formula  case  functional  remark  magnitude of the vacuum-level step across the film [eV]
a free-standing (100) film of 8 cation layers cut from tetragonal (P42/nmc) Hf0.5Zr0.5O2  indexed on a 3.6 × 3.6 × 5.2 Å cell, Hf and Zr in alternate planes, with 1 HCl taken up on each face per 37 Å² cell  LDA on r2SCAN+rVV10 geometries  not checked against measurements; sensitive to the arrangement of H  0.00
a free-standing (001) film of 10 cation layers cut from rutile (P42/mnm) TiO2  2×2 cell, with 4 HF taken up on each face per 84 Å² cell  PBEsol on r2SCAN+rVV10 geometries  not checked against measurements; sensitive to the arrangement of H  0.01